CHKN4O (P21/c) by r²SCAN+SOC → valence spin splitting 0.00 meV, valence spin splitting coefficient α 0.00 eV Å, conduction spin splitting 0.00 meV, conduction spin splitting coefficient α 0.00 eV Å
CaBiRh2O6 (R3) by r2SCAN → nearest neighbours (Rh–O) 2.02 Å, nearest neighbours (Bi–O) 2.30 Å, nearest neighbours (Ca–O) 2.30 Å
La2HBr3 (C2/m) by HSE06 → sizes of the largest moments within atomic spheres (La) 0.11 μB
α-BaCu4S3 by r2SCAN → electrons per atom (filled shells, Ba 5p) 6.0, band centre from the valence band top (filled shells, Ba 5p) -13.58 eV, electrons per atom (filled shells, Cu 3d) 9.8, band centre from the valence band top (filled shells, Cu 3d) -2.59 eV, electrons per atom (filled shells, S 3p) 5.1, band centre from the valence band top (filled shells, S 3p) -4.18 eV